{"formula": "the gas-phase abstraction MoCp2Cl2 + H → MoCp2Cl + HCl", "xc": "ωB97X-D3(BJ)", "Mo-Cl distance (reacting bond in the first reactant) [Å]": 2.44, "Mo-Cl Mayer bond order (reacting bond in the first reactant)": 0.91, "Hirshfeld charge on the Mo in the first reactant [e]": 0.50}